Calculated properties

crystal & symmetry & system & functional & remark & result \\
\hline
clean GaN(0001) 2x2, Ga adatom model & - & neutral Y atom on Ga's site, lateral cell area of 1.05 nm² & r2SCAN+rVV10 & includes a rearrangement of the surface & Bader charge of the Y atom (in the top atomic layer (a site that bears an adatom)) 1.94 e; Bader charge of the Y atom (in the top atomic layer (a threefold site)) 2.01 e; Y Bader charge, third atomic layer 2.00 e; net Bader charge on the Y atom, fifth atomic layer 2.00 e \\
tetragonal ordered In0.5Al0.5P & P-4m2 & In-site Y & DFT-r2SCAN & - & Bader charge of the Y atom in charge state 0 1.86 e \\